DFT results

r²SCAN gives Nb6ScMgLiO11 (space group P3m1) a density of 5.60 g/cm³, an energy above competing phases of 25 meV/atom and a cohesive energy of 6.58 eV/atom. r²SCAN+rVV10 predicts that Pa3CsO8 (space group Cmcm) has a volume of 20 Å³ per atom. r²SCAN gives Fe2Sc2Br (space group P63/mmc) an energy of formation of -0.5 eV per atom. r²SCAN+rVV10 predicts that Ba5Ge2N6 (space group C2/m) has a net moment of 0.0 μB per atom. r²SCAN+rVV10 gives AlZn2Zr15Sb2 (space group R-3m) a net moment of 0.0 μB per atom. r²SCAN gives Bi3K4SbO12 (space group P-1) a theoretical band gap of 1.9 eV. r²SCAN gives a neutral Si vacancy (VSi) in Gd2Si2O7 (space group P21/c) a change of the net moment by a vacancy of 0.00 μB. r²SCAN gives Ce2Ta2C3 (space group R-3m) a largest atomic moment of 0.62 μB, a magnetisation of 0.00 T, a size of the spin polarisation at Fermi level of 0.00 % and a lead of parallel spins over the best other order of -11 meV per magnetic atom. r²SCAN gives MnAg3In2 (space group P-3m1) a density of 8.99 g/cm³, an energy above competing phases of 63 meV/atom, a cohesive energy of 2.76 eV/atom and a states at Fermi level of 0.35 per eV per atom. r²SCAN predicts that ZrCaN2 (space group R-3m) has a shear modulus of 133 GPa and a Young's modulus of 319 GPa. r²SCAN+rVV10 predicts that La2CuN3 (space group Immm) has a net moment of 0.1 μB per atom. r²SCAN+rVV10 gives the (130) surface of PaLiO3 (space group C2221) a surface energy of 0.7 J/m².